Calculated properties

Q: What does r²SCAN molecular dynamics give for one impact of a neutral 50 eV Ar atom on bare Al(100) (incident along the normal, aimed at a point 0.1 Å from the highest Al atom, on a line that passes 0.10 Å from Al at the top and 1.90 Å from Al 2.1 Å below the top, slab at 0 K, at the moment of the greatest force on the projectile) (remark: the slab is thin for this impact; one trajectory, not a mean)?
A: The projectile depth below the topmost host atom (negative if above) is -1.16 angstrom.

Task: estimate the r²SCAN molecular dynamics result for one impact of a neutral 25 eV Kr atom on Mo(110) + 0.5 ML O (3-fold hollow, 2×1) (incident along the normal, on a line that passes 0.97 Å from Mo 0.1 Å below the top and 1.70 Å from Mo at the top, slab at 0 K, depths below the host's highest atom, negative above it) (remark: one trajectory, not a mean).
Answer: projectile depth d(t = 1.3 fs) -4.12 angstrom, projectile depth d(t = 9.8 fs) -3.47 angstrom, projectile depth d(t = 18.4 fs) -2.82 angstrom, projectile depth d(t = 27.1 fs) -2.17 angstrom, projectile depth d(t = 36.3 fs) -1.53 angstrom and projectile depth d(t = 40.7 fs) -1.29 angstrom

Q: What does r²SCAN molecular dynamics give for one impact of a neutral 5 eV F atom on monolayer of MoS2 (incident along the normal, aimed at a point 0.1 Å from the highest Mo atom, on a line that passes 1.77 Å from S at the top and 1.80 Å from S at the top, slab at 0 K, depths below the host's highest atom, negative above it) (remark: one trajectory, not a mean)?
A: The projectile depth d(t = 1.2 fs) is -2.76 angstrom, the projectile depth d(t = 9.6 fs) is -2.13 angstrom, the projectile depth d(t = 18.1 fs) is -1.50 angstrom, the projectile depth d(t = 27.3 fs) is -0.88 angstrom, the projectile depth d(t = 48.3 fs) is -0.28 angstrom and the projectile depth d(t = 81 fs) is -0.75 angstrom.

Task: estimate the r²SCAN molecular dynamics result for one impact of a neutral 25 eV Ar atom on β-Si3N4(0001) with 6.0 NH2 and 6.0 NH per nm², after 4.0 exchanges per nm² of NH2 for F (incident along the normal, on a line that passes 1.43 Å from F 0.2 Å below the top and 1.64 Å from H 0.8 Å below the top, slab at 0 K, depths below the host's highest atom, negative above it) (remark: one trajectory, not a mean).
Answer: projectile depth d(t = 41.9 fs) 0.47 angstrom, projectile depth d(t = 64.4 fs) 0.50 angstrom, projectile depth d(t = 120.1 fs) 0.30 angstrom, projectile depth d(t = 165.5 fs) -0.55 angstrom, projectile depth d(t = 202.3 fs) -1.71 angstrom and projectile depth d(t = 237 fs) -2.89 angstrom

Q: What does r²SCAN molecular dynamics give for one impact of a neutral 50 eV Ar atom on α-quartz SiO₂(0001) with 9.7 geminal silanols per nm² after 9.7 OH per nm² were exchanged for Cl (0° off-normal, 0 K slab, initial line of flight 1.93 Å from Cl (0.7 Å above z = 0) and 0.54 Å from O (1.4 Å below), depth z positive into the slab from the outermost host atom) (remark: the slab is thin for this impact; one trajectory, not a mean)?
A: The projectile depth d(t = 26.5 fs) is -0.02 angstrom, the projectile depth d(t = 30.4 fs) is 0.41 angstrom, the projectile depth d(t = 78.4 fs) is 2.15 angstrom, the projectile depth d(t = 226.3 fs) is 3.75 angstrom, the projectile depth d(t = 423.1 fs) is 1.76 angstrom and the projectile depth d(t = 588.7 fs) is 0.86 angstrom.

Q: What does r²SCAN molecular dynamics give for one impact of a neutral 35 eV Ar atom on bare (110) face of W (launched straight down at a 0 K slab, toward a spot 0.1 Å from the middle of the widest space between top atoms, on a line 1.57 Å from one top W and 1.73 Å from a second, depths counted down from the highest host atom, negative values lying above it) (remark: one trajectory, not a mean)?
A: The projectile depth d(t = 37.9 fs) is -0.01 angstrom, the projectile depth d(t = 78.5 fs) is -0.28 angstrom, the projectile depth d(t = 104.1 fs) is -1.59 angstrom, the projectile depth d(t = 127.6 fs) is -2.89 angstrom and the projectile depth d(t = 151 fs) is -4.19 angstrom.

Task: estimate the r²SCAN molecular dynamics result for one impact of a neutral 35 eV Ar atom on initially bare Cu(111), after adding 9.1 Cl per nm² (incident along the normal, aimed at a point 0.1 Å from the middle of the widest gap between the top atoms, on a line that passes 0.09 Å from Cu 0.5 Å below the top and 1.39 Å from Cu 2.5 Å below the top, slab at 0 K, depths below the host's highest atom, negative above it) (remark: one trajectory, not a mean).
Answer: projectile depth d(t = 1 fs) -3.49 angstrom, projectile depth d(t = 6 fs) -2.84 angstrom, projectile depth d(t = 11 fs) -2.19 angstrom, projectile depth d(t = 16 fs) -1.54 angstrom, projectile depth d(t = 21.4 fs) -0.90 angstrom and projectile depth d(t = 23.9 fs) -0.71 angstrom

Task: estimate the r²SCAN molecular dynamics result for one impact of a neutral 50 eV Kr atom on bare silicon (100) with p(2×2) dimer buckling (incidence: normal, aim offset: 0.1 Å from the highest Si, impact parameters: 0.10 Å (Si, top) and 1.82 Å (Si, 1.4 Å below top), slab: 0 K, frame: max. force on projectile) (remark: the slab is thin for this impact; one trajectory, not a mean).
Answer: projectile depth below the topmost host atom (negative if above) -1.17 angstrom

Task: estimate the r²SCAN molecular dynamics result for one impact of a neutral 5 eV H atom on pristine (100) facet of MgO (incident along the normal, aimed at a point 0.1 Å from the highest Mg atom, on a line that passes 0.10 Å from Mg at the top and 0.09 Å from O 2.1 Å below the top, slab at 0 K, depths below the host's highest atom, negative above it) (remark: one trajectory, not a mean).
Answer: projectile depth d(t = 12.7 fs) -1.84 angstrom, projectile depth d(t = 14.8 fs) -2.43 angstrom and projectile depth d(t = 17 fs) -3.02 angstrom

Task: estimate the r²SCAN molecular dynamics result for one impact of a neutral 25 eV Ar atom on freestanding graphene (launched straight down at a 0 K slab, toward a spot 0.1 Å from the middle of the widest space between top atoms, on a line 1.32 Å from one top C and 1.36 Å from a second, depths counted down from the highest host atom, negative values lying above it) (remark: one trajectory, not a mean).
Answer: projectile depth d(t = 1.2 fs) -3.17 angstrom, projectile depth d(t = 7.1 fs) -2.52 angstrom, projectile depth d(t = 13.2 fs) -1.87 angstrom, projectile depth d(t = 20.4 fs) -1.25 angstrom, projectile depth d(t = 22.3 fs) -1.13 angstrom and projectile depth d(t = 48 fs) -1.14 angstrom

Q: What does r²SCAN molecular dynamics give for one impact of a neutral 25 eV Ar atom on hydroxylated monoclinic HfO₂(1̄11), 2.3 terminal and 2.3 bridging OH groups per square nanometre, after 4.6 OH-to-fluorine exchanges per square nanometre (along the normal, straight-in line passing 1.81 Å from O (z = −0.2 Å) and 0.91 Å from O (z = −1.0 Å), z from the top, slab at 0 K, depth convention positive below the host's highest atom) (remark: one trajectory, not a mean)?
A: The projectile depth d(t = 1.2 fs) is -3.47 angstrom, the projectile depth d(t = 7.1 fs) is -2.82 angstrom, the projectile depth d(t = 13 fs) is -2.17 angstrom, the projectile depth d(t = 18.9 fs) is -1.53 angstrom, the projectile depth d(t = 24.9 fs) is -0.90 angstrom and the projectile depth d(t = 32.8 fs) is -0.27 angstrom.

Task: estimate the r²SCAN molecular dynamics result for one impact of a neutral 25 eV H atom on amorphous InGaZnO₄ with no surface termination (along the normal, aimed 0.1 Å from the highest In atom, closest distance of the line 1.69 Å to O at the top and 0.10 Å to In 1.2 Å below the top, with the slab at 0 K, depths taken from the host's highest atom, positive beneath, negative above) (remark: the pseudopotentials make the closest collision's repulsion too high; one trajectory, not a mean; a learned potential made the glass).
Answer: projectile depth d(t = 0.1 fs) -2.31 angstrom, projectile depth d(t = 1 fs) -1.68 angstrom, projectile depth d(t = 1.9 fs) -1.05 angstrom, projectile depth d(t = 2.9 fs) -0.42 angstrom, projectile depth d(t = 3.8 fs) 0.20 angstrom and projectile depth d(t = 4.4 fs) 0.37 angstrom

Q: What does r²SCAN molecular dynamics give for one impact of a neutral 75 eV Ar atom on bare (0001) face of Ru (launched straight down at a 0 K slab, toward a spot 0.1 Å from the middle of the widest space between top atoms, on a line 1.46 Å from one top Ru and 1.58 Å from a second, depths counted down from the highest host atom, negative values lying above it) (remark: one trajectory, not a mean)?
A: The projectile depth d(t = 112.4 fs) is -4.02 angstrom.

Task: estimate the r²SCAN molecular dynamics result for one impact of a neutral 25 eV H atom on rearranged amorphous Al₂O₃ with F (normal incidence, aimed 0.1 Å from the highest Al atom, on a line passing 0.84 Å from an F 1.3 Å above the top and 0.10 Å from an Al at the top, slab at 0 K, depths below the host's highest atom, negative above it) (remark: one trajectory, not a mean; a learned potential made the glass).
Answer: projectile depth d(t = 5.6 fs) -0.67 angstrom, projectile depth d(t = 6.6 fs) -0.87 angstrom, projectile depth d(t = 8.6 fs) -1.78 angstrom, projectile depth d(t = 10.5 fs) -2.70 angstrom, projectile depth d(t = 11.5 fs) -3.16 angstrom and projectile depth d(t = 13.4 fs) -4.07 angstrom

Q: What does r²SCAN molecular dynamics give for one impact of a neutral 50 eV Ar atom on WSe₂ monolayer (incidence angle 0°, b = 1.12 Å from the topmost Se and b = 1.16 Å from W 1.7 Å below the top, T_slab = 0 K, depth below the uppermost host atom, negative above) (remark: one trajectory, not a mean)?
A: The projectile depth d(t = 0.8 fs) is -3.67 angstrom, the projectile depth d(t = 5 fs) is -3.02 angstrom, the projectile depth d(t = 9.2 fs) is -2.37 angstrom, the projectile depth d(t = 13.5 fs) is -1.72 angstrom, the projectile depth d(t = 18.1 fs) is -1.08 angstrom and the projectile depth d(t = 20.2 fs) is -0.83 angstrom.